{"compound": "gas-phase reaction BiMe2(NiPr2) → BiMe2 + NiPr2", "method": "a collision-limit estimate on CCSD(T)//PBE0-D3(BJ)", "remark": "not checked against measurements", "log10 of an upper bound on the high-pressure rate constant in s⁻¹ (200 °C)": 0.1, "log10 of an upper bound on the high-pressure rate constant in s⁻¹ (300 °C)": 3.5, "log10 of an upper bound on the high-pressure rate constant in s⁻¹ (400 °C)": 5.9}
{"compound": "gas-phase reaction InCl2I → InClI + Cl", "method": "a collision-limit estimate on ωB97M(2)//PBE0-D3(BJ)", "remark": "not checked against measurements", "log10 of an upper bound on the high-pressure rate constant in s⁻¹ (200 °C)": -22.3, "log10 of an upper bound on the high-pressure rate constant in s⁻¹ (300 °C)": -15.4, "log10 of an upper bound on the high-pressure rate constant in s⁻¹ (400 °C)": -10.5}
{"compound": "gas-phase reaction NbF5(py) → NbF5 + pyridine", "system": "py: pyridine", "method": "a collision-limit estimate on ωB97M-V//PBE0-D3(BJ)", "remark": "not checked against measurements", "log10 of an upper bound on the high-pressure rate constant in s⁻¹ (200 °C)": 4.4, "log10 of an upper bound on the high-pressure rate constant in s⁻¹ (300 °C)": 6.8, "log10 of an upper bound on the high-pressure rate constant in s⁻¹ (400 °C)": 8.5}
{"compound": "gas-phase reaction Si(allyl)Cl3 → SiCl3 + allyl", "method": "a collision-limit estimate on ωB97M(2)//PBE0-D3(BJ)", "remark": "not checked against measurements", "log10 of an upper bound on the high-pressure rate constant in s⁻¹ (200 °C)": -17.8, "log10 of an upper bound on the high-pressure rate constant in s⁻¹ (300 °C)": -11.3, "log10 of an upper bound on the high-pressure rate constant in s⁻¹ (400 °C)": -6.8}
{"compound": "gas-phase reaction SnMe3(OEt) → SnMe3 + OEt", "method": "a collision-limit estimate on ωB97M-V//PBE0-D3(BJ)", "remark": "not checked against measurements", "log10 of an upper bound on the high-pressure rate constant in s⁻¹ (200 °C)": -18.0, "log10 of an upper bound on the high-pressure rate constant in s⁻¹ (300 °C)": -11.4, "log10 of an upper bound on the high-pressure rate constant in s⁻¹ (400 °C)": -6.8}
{"compound": "the gas-phase reaction SnMe3Et → SnMe2Et + Me", "method": "a collision-limit estimate on ωB97M(2)//PBE0-D3(BJ)", "remark": "not checked against measurements", "log10 of an upper bound on the high-pressure rate constant in s⁻¹ (200 °C)": -14.6, "log10 of an upper bound on the high-pressure rate constant in s⁻¹ (300 °C)": -8.8, "log10 of an upper bound on the high-pressure rate constant in s⁻¹ (400 °C)": -4.8}
{"compound": "gas-phase reaction Li(OtBu) → Li + OtBu", "method": "a collision-limit estimate on r2SCAN-D4//PBE0-D3(BJ)", "remark": "not checked against measurements", "log10 of an upper bound on the high-pressure rate constant in s⁻¹ (200 °C)": -22.7, "log10 of an upper bound on the high-pressure rate constant in s⁻¹ (300 °C)": -15.8, "log10 of an upper bound on the high-pressure rate constant in s⁻¹ (400 °C)": -11.0}
{"compound": "the gas-phase reaction Hf(hmds)(OMe)3 → Hf(OMe)3 + hmds", "system": "hmds: bis(trimethylsilyl)amido", "method": "a collision-limit estimate on ωB97M-V//PBE0-D3(BJ)", "remark": "not checked against measurements", "log10 of an upper bound on the high-pressure rate constant in s⁻¹ (200 °C)": -29.8, "log10 of an upper bound on the high-pressure rate constant in s⁻¹ (300 °C)": -20.7, "log10 of an upper bound on the high-pressure rate constant in s⁻¹ (400 °C)": -14.3}
{"compound": "gas-phase reaction V(NtBu)(NEtMe)3 → V(NtBu)(NEtMe)2 + NEtMe", "method": "a collision-limit estimate on PBE0-D3(BJ)", "remark": "not checked against measurements", "log10 of an upper bound on the high-pressure rate constant in s⁻¹ (200 °C)": -8.8, "log10 of an upper bound on the high-pressure rate constant in s⁻¹ (300 °C)": -3.6, "log10 of an upper bound on the high-pressure rate constant in s⁻¹ (400 °C)": 0.1}
{"compound": "the gas-phase reaction SiCl3(NH2) → SiCl2(NH2) + Cl", "method": "a collision-limit estimate on PBE0-D3(BJ)", "remark": "not checked against measurements", "log10 of an upper bound on the high-pressure rate constant in s⁻¹ (200 °C)": -32.7, "log10 of an upper bound on the high-pressure rate constant in s⁻¹ (300 °C)": -24.0, "log10 of an upper bound on the high-pressure rate constant in s⁻¹ (400 °C)": -17.9}
{"compound": "gas-phase reaction Sn(iPr)Cl3 → SnCl3 + iPr", "method": "a collision-limit estimate on r2SCAN-D4//PBE0-D3(BJ)", "remark": "not checked against measurements", "log10 of an upper bound on the high-pressure rate constant in s⁻¹ (200 °C)": -5.4, "log10 of an upper bound on the high-pressure rate constant in s⁻¹ (300 °C)": -1.0, "log10 of an upper bound on the high-pressure rate constant in s⁻¹ (400 °C)": 2.1}
{"compound": "gas-phase reaction MoCl4(OiPr) → MoCl3(OiPr) + Cl", "method": "a collision-limit estimate on ωB97M(2)//PBE0-D3(BJ)", "remark": "not checked against measurements", "log10 of an upper bound on the high-pressure rate constant in s⁻¹ (200 °C)": -9.8, "log10 of an upper bound on the high-pressure rate constant in s⁻¹ (300 °C)": -5.1, "log10 of an upper bound on the high-pressure rate constant in s⁻¹ (400 °C)": -1.9}